clean Si(001)-2×1, reaction GeH3SiH3(g) → GeH2SiH3* + H* (dissociative adsorption) at facing atoms of two dimer rows (bare Si and bare Si), 2.36 nm² cell | r2SCAN+rVV10 (remark: a state with two lone dangling bonds may have a lower, spin-polarized form) | length of the new Ge-Si bond in the product 2.38 Å | length of the new H-Si bond in the product 1.49 Å